First-principles data

* NbS2 in R-3m, No. 166, -1.2% (0001) biaxial strain: HSE06+D3(BJ) electronic density of states near the Fermi level (within about 0.2 eV) 0.486 states/eV per atom, Fermi velocity averaged over the Fermi surface 5.324 10⁵ m/s